Computed values

v2-sregTM run on SrMgAuAg(11-20) slab (R3m, rhombohedral), 14.0 Å film finished: electronic density of states near the Fermi level (within about 0.2 eV) = 0.465 states/eV per atom